According to rev-vdW-DF2, AlH(iPr-amd) adsorbed on Al-terminated θ-CuAl2(001) (iPr-amd: N,N'-diisopropylacetamidinate) has a shortest adsorbate-surface Al-Al bond length of 2.55 angstrom, a shortest interfacial C–Al bond, adsorbate C to surface Al of 2.09 angstrom, a shortest interfacial N–Al bond, adsorbate N to surface Al of 2.00 angstrom, a r(Al–C) within the adsorbate of 2.50 angstrom, a longest C-C bond length in the adsorbate of 1.53 angstrom and a r(Al–N) within the adsorbate of 1.97 angstrom. At the rev-vdW-DF2 level, Al(C2H5)2Br(ads) on Al3Ta(110) with Al termination (remark: some starts fell apart, so it may be short-lived) shows a shortest adsorbate-surface Al-Al bond length of 2.72 angstrom, a shortest interfacial Al–Ta bond, adsorbate Al to surface Ta of 2.76 angstrom, a shortest interfacial Br–Al bond, adsorbate Br to surface Al of 2.56 angstrom, a shortest interfacial C–Al bond, adsorbate C to surface Al of 2.12 angstrom, a r(Al–Br) within the adsorbate of 2.57 angstrom and a r_max(Al–C), adsorbate-internal bonds of 2.46 angstrom.